Calculated properties

Crystal	Functional	Energy relative to the initial configuration [eV]
Si: silicon with 1 Au, 2 C and 2 H added, and 2 Si removed, structure 7e9f29	PBEsol	-1.97